Relaxed structures from a DFT study of the etch step *Ti + *I → TiI(g) (the Ti is an adatom, and takes I from the terrace) on Ti(0001) with 0.8 I per nm² on its terrace

They can include metastable forms and reference structures, such as a clean host or a free molecule. Learned potentials proposed many of the starting structures, and made any amorphous part.

A slab (1 I and 65 Ti atoms, net moment 6.3 μB), relaxed in r2SCAN+rVV10 with the first 32 atoms held:
66
Lattice="11.7103 0 0 -5.8552 10.1414 0 0 0 22.5" pbc="T T F"
Ti 0 1.69 6
Ti 2.928 1.69 6
Ti 5.855 1.69 6
Ti 8.783 1.69 6
Ti -1.464 4.226 6
Ti 1.464 4.226 6
Ti 4.391 4.226 6
Ti 7.319 4.226 6
Ti -2.928 6.761 6
Ti 0 6.761 6
Ti 2.928 6.761 6
Ti 5.855 6.761 6
Ti -4.391 9.296 6
Ti -1.464 9.296 6
Ti 1.464 9.296 6
Ti 4.391 9.296 6
Ti 1.464 0.845 8.313
Ti 4.391 0.845 8.313
Ti 7.319 0.845 8.313
Ti 10.246 0.845 8.313
Ti 0 3.381 8.313
Ti 2.928 3.381 8.313
Ti 5.855 3.381 8.313
Ti 8.783 3.381 8.313
Ti -1.464 5.916 8.313
Ti 1.464 5.916 8.313
Ti 4.391 5.916 8.313
Ti 7.319 5.916 8.313
Ti -2.928 8.451 8.313
Ti 0 8.451 8.313
Ti 2.928 8.451 8.313
Ti 5.855 8.451 8.313
Ti 1.469 4.106 10.638
Ti -0.114 6.81 10.642
Ti 3.027 6.821 10.638
Ti 8.784 1.695 10.748
Ti -0.029 1.703 10.797
Ti 2.961 1.691 10.807
Ti 5.847 1.68 10.765
Ti 7.321 4.236 10.802
Ti -1.402 4.259 10.819
Ti 4.333 4.255 10.778
Ti -2.945 6.72 10.823
Ti 5.881 6.722 10.793
Ti 1.469 9.227 10.784
Ti -4.4 9.307 10.772
Ti -1.442 9.322 10.787
Ti 4.362 9.312 10.799
Ti 1.461 5.913 12.57
Ti 7.326 0.811 12.937
Ti 5.802 3.383 12.945
Ti 4.407 0.847 13.006
Ti 1.457 0.866 12.98
Ti 10.231 0.854 12.982
Ti 8.809 3.341 12.994
Ti 0.088 3.459 13.032
Ti 2.875 3.457 13.029
Ti 4.297 5.926 13.015
Ti 0.04 8.367 13.014
Ti 2.883 8.36 13.045
Ti 5.838 8.436 12.962
Ti -2.917 8.464 12.951
Ti 7.281 5.925 13.081
Ti -1.346 5.962 13.083
Ti 1.496 5.944 14.87
I -2.883 5.012 15.329

A slab (1 I and 65 Ti atoms, net moment 6 μB), relaxed in r2SCAN+rVV10 with the first 32 atoms held:
66
Lattice="11.7103 0 0 -5.8552 10.1414 0 0 0 22.5" pbc="T T F"
Ti 0 1.69 6
Ti 2.928 1.69 6
Ti 5.855 1.69 6
Ti 8.783 1.69 6
Ti -1.464 4.226 6
Ti 1.464 4.226 6
Ti 4.391 4.226 6
Ti 7.319 4.226 6
Ti -2.928 6.761 6
Ti 0 6.761 6
Ti 2.928 6.761 6
Ti 5.855 6.761 6
Ti -4.391 9.296 6
Ti -1.464 9.296 6
Ti 1.464 9.296 6
Ti 4.391 9.296 6
Ti 1.464 0.845 8.313
Ti 4.391 0.845 8.313
Ti 7.319 0.845 8.313
Ti 10.246 0.845 8.313
Ti 0 3.381 8.313
Ti 2.928 3.381 8.313
Ti 5.855 3.381 8.313
Ti 8.783 3.381 8.313
Ti -1.464 5.916 8.313
Ti 1.464 5.916 8.313
Ti 4.391 5.916 8.313
Ti 7.319 5.916 8.313
Ti -2.928 8.451 8.313
Ti 0 8.451 8.313
Ti 2.928 8.451 8.313
Ti 5.855 8.451 8.313
Ti 1.463 4.102 10.64
Ti -0.113 6.819 10.643
Ti 3.018 6.823 10.649
Ti -0.042 1.703 10.799
Ti 2.967 1.694 10.787
Ti 5.844 1.69 10.764
Ti 8.792 1.69 10.77
Ti 7.32 4.231 10.772
Ti -1.405 4.264 10.798
Ti 4.335 4.255 10.777
Ti -2.938 6.732 10.805
Ti 5.858 6.738 10.799
Ti 1.468 9.225 10.79
Ti -4.398 9.289 10.776
Ti -1.444 9.325 10.796
Ti 4.37 9.318 10.857
Ti 1.442 5.909 12.573
Ti 7.309 0.812 12.928
Ti 1.468 0.874 12.943
Ti 4.403 0.852 13.004
Ti 5.818 3.402 12.952
Ti 8.811 3.399 12.955
Ti 0.057 3.461 13.042
Ti 2.868 3.455 13.022
Ti -1.376 5.934 13.047
Ti 4.291 5.911 13.009
Ti 7.311 5.906 13.002
Ti -2.908 8.448 12.972
Ti 0.036 8.363 13.026
Ti 5.872 8.428 13.043
Ti 10.236 0.888 13.075
Ti 2.864 8.348 13.111
Ti 1.444 5.899 14.873
I 4.392 9.296 15.375

A slab (1 I and 65 Ti atoms, net moment 6.3 μB), relaxed in r2SCAN+rVV10 with the first 32 atoms held:
66
Lattice="11.7103 0 0 -5.8552 10.1414 0 0 0 22.5" pbc="T T F"
Ti 0 1.69 6
Ti 2.928 1.69 6
Ti 5.855 1.69 6
Ti 8.783 1.69 6
Ti -1.464 4.226 6
Ti 1.464 4.226 6
Ti 4.391 4.226 6
Ti 7.319 4.226 6
Ti -2.928 6.761 6
Ti 0 6.761 6
Ti 2.928 6.761 6
Ti 5.855 6.761 6
Ti -4.391 9.296 6
Ti -1.464 9.296 6
Ti 1.464 9.296 6
Ti 4.391 9.296 6
Ti 1.464 0.845 8.313
Ti 4.391 0.845 8.313
Ti 7.319 0.845 8.313
Ti 10.246 0.845 8.313
Ti 0 3.381 8.313
Ti 2.928 3.381 8.313
Ti 5.855 3.381 8.313
Ti 8.783 3.381 8.313
Ti -1.464 5.916 8.313
Ti 1.464 5.916 8.313
Ti 4.391 5.916 8.313
Ti 7.319 5.916 8.313
Ti -2.928 8.451 8.313
Ti 0 8.451 8.313
Ti 2.928 8.451 8.313
Ti 5.855 8.451 8.313
Ti 1.449 4.102 10.642
Ti -0.101 6.825 10.638
Ti 3.03 6.816 10.639
Ti 7.324 4.225 10.748
Ti -0.044 1.696 10.822
Ti 2.961 1.696 10.786
Ti 5.843 1.688 10.765
Ti 8.792 1.687 10.801
Ti -1.405 4.263 10.818
Ti 4.334 4.265 10.784
Ti -2.931 6.73 10.797
Ti 5.854 6.728 10.798
Ti 1.46 9.231 10.778
Ti -4.387 9.284 10.773
Ti -1.446 9.325 10.807
Ti 4.37 9.338 10.793
Ti 1.46 5.915 12.569
Ti 7.295 0.797 12.945
Ti 5.83 3.404 12.938
Ti 1.48 0.85 12.951
Ti 4.401 0.859 13.006
Ti 8.761 3.423 12.993
Ti 2.874 3.457 13.013
Ti 4.291 5.923 13.045
Ti 7.318 5.899 12.981
Ti -1.352 5.954 13.032
Ti -2.913 8.435 12.981
Ti 0.04 8.367 13.03
Ti 2.89 8.364 13.016
Ti 5.833 8.444 12.962
Ti 10.235 0.808 13.08
Ti 0.099 3.461 13.084
Ti 1.502 5.922 14.87
I -1.492 2.604 15.329

A molecule (1 I and 1 Ti atoms, net moment 3 μB), relaxed in r2SCAN+rVV10:
2
pbc="F F F"
Ti 1.099 0.638 -0.311
I -1.099 -0.638 0.311

A slab (1 I and 65 Ti atoms, net moment 6 μB), relaxed in r2SCAN+rVV10 with the first 32 atoms held:
66
Lattice="11.7103 0 0 -5.8552 10.1414 0 0 0 22.5" pbc="T T F"
Ti 0 1.69 6
Ti 2.928 1.69 6
Ti 5.855 1.69 6
Ti 8.783 1.69 6
Ti -1.464 4.226 6
Ti 1.464 4.226 6
Ti 4.391 4.226 6
Ti 7.319 4.226 6
Ti -2.928 6.761 6
Ti 0 6.761 6
Ti 2.928 6.761 6
Ti 5.855 6.761 6
Ti -4.391 9.296 6
Ti -1.464 9.296 6
Ti 1.464 9.296 6
Ti 4.391 9.296 6
Ti 1.464 0.845 8.313
Ti 4.391 0.845 8.313
Ti 7.319 0.845 8.313
Ti 10.246 0.845 8.313
Ti 0 3.381 8.313
Ti 2.928 3.381 8.313
Ti 5.855 3.381 8.313
Ti 8.783 3.381 8.313
Ti -1.464 5.916 8.313
Ti 1.464 5.916 8.313
Ti 4.391 5.916 8.313
Ti 7.319 5.916 8.313
Ti -2.928 8.451 8.313
Ti 0 8.451 8.313
Ti 2.928 8.451 8.313
Ti 5.855 8.451 8.313
Ti 1.468 4.101 10.625
Ti -0.107 6.827 10.626
Ti 3.029 6.821 10.655
Ti -0.026 1.698 10.789
Ti 2.962 1.699 10.807
Ti 5.848 1.687 10.774
Ti 8.789 1.703 10.776
Ti 7.333 4.225 10.776
Ti -1.401 4.262 10.828
Ti 4.338 4.264 10.789
Ti -2.934 6.735 10.789
Ti 5.86 6.73 10.794
Ti 1.469 9.232 10.79
Ti -4.39 9.298 10.784
Ti -1.439 9.322 10.808
Ti 4.366 9.318 10.794
Ti 1.451 5.908 12.555
Ti 7.322 0.814 12.955
Ti 10.245 0.85 12.984
Ti 1.465 0.869 12.975
Ti 4.407 0.854 13.013
Ti 5.829 3.399 12.956
Ti 8.809 3.397 13.022
Ti 2.868 3.479 13.027
Ti 4.311 5.923 13.047
Ti 7.321 5.914 12.984
Ti 0.055 8.35 13.029
Ti -2.907 8.44 12.975
Ti 2.893 8.38 13.046
Ti 5.837 8.442 12.966
Ti 0.106 3.45 13.053
Ti -1.355 5.973 13.055
Ti 1.193 5.754 14.849
I -1.327 4.303 15.439

A slab (1 I and 65 Ti atoms, net moment 6.1 μB), relaxed in r2SCAN+rVV10 with the first 32 atoms held:
66
Lattice="11.7103 0 0 -5.8552 10.1414 0 0 0 22.5" pbc="T T F"
Ti 0 1.69 6
Ti 2.928 1.69 6
Ti 5.855 1.69 6
Ti 8.783 1.69 6
Ti -1.464 4.226 6
Ti 1.464 4.226 6
Ti 4.391 4.226 6
Ti 7.319 4.226 6
Ti -2.928 6.761 6
Ti 0 6.761 6
Ti 2.928 6.761 6
Ti 5.855 6.761 6
Ti -4.391 9.296 6
Ti -1.464 9.296 6
Ti 1.464 9.296 6
Ti 4.391 9.296 6
Ti 1.464 0.845 8.313
Ti 4.391 0.845 8.313
Ti 7.319 0.845 8.313
Ti 10.246 0.845 8.313
Ti 0 3.381 8.313
Ti 2.928 3.381 8.313
Ti 5.855 3.381 8.313
Ti 8.783 3.381 8.313
Ti -1.464 5.916 8.313
Ti 1.464 5.916 8.313
Ti 4.391 5.916 8.313
Ti 7.319 5.916 8.313
Ti -2.928 8.451 8.313
Ti 0 8.451 8.313
Ti 2.928 8.451 8.313
Ti 5.855 8.451 8.313
Ti 1.463 4.106 10.637
Ti -0.102 6.83 10.639
Ti 3.028 6.83 10.639
Ti -0.021 1.695 10.831
Ti 2.948 1.695 10.831
Ti 5.855 1.696 10.758
Ti 8.782 1.696 10.759
Ti 7.318 4.246 10.773
Ti -1.398 4.257 10.77
Ti 4.325 4.256 10.769
Ti -2.944 6.735 10.798
Ti 5.871 6.736 10.798
Ti 1.463 9.226 10.804
Ti -4.391 9.321 10.788
Ti -1.427 9.316 10.795
Ti 4.354 9.315 10.795
Ti 1.463 5.918 12.56
Ti 7.318 0.814 12.95
Ti 5.818 3.403 12.938
Ti 8.818 3.403 12.939
Ti 4.423 0.843 12.991
Ti 10.214 0.843 12.991
Ti -1.372 5.918 13.016
Ti 4.3 5.919 13.016
Ti 7.318 5.912 13.014
Ti -2.906 8.451 12.964
Ti 5.833 8.452 12.965
Ti 1.463 0.856 13.06
Ti 0.013 3.478 13.058
Ti 2.913 3.479 13.058
Ti 0.035 8.352 13.054
Ti 2.891 8.354 13.054
Ti 1.454 5.626 14.853
I 1.463 2.677 15.441
